Calculated properties

[r2SCAN] TaV6Mo5 (space group Cmmm): DOS at the Fermi level (SOC included) = 0.92 per eV per atom
[HSE06] MgCo2RuC (space group P4/mmm): calculated band-gap energy = 0.00 eV